Crystal  Space group  Functional  Result
ScCu4Ga  F-43m, cubic  HSE12s  longitudinal wave velocity of the polycrystalline aggregate 5.072 km s⁻¹; transverse elastic wave velocity in the polycrystal 2.814 km s⁻¹; ΘD (elastic) 386.5 K
Hf3S  R-3c  DFT-HSE06  density of states within about 0.2 eV of the Fermi energy 0.425 states/eV per atom